{"compound": "CrCuMn2O4F4", "space_group": "Immm", "method": "DFT-r2SCAN", "remark": "doubtful: it includes the strain energy of another functional's geometry", "ΔH_mix relative to CuMnO2F2 (Cmmm) and CrMnO2F2 (Cmmm) [meV per atom]": 13.89}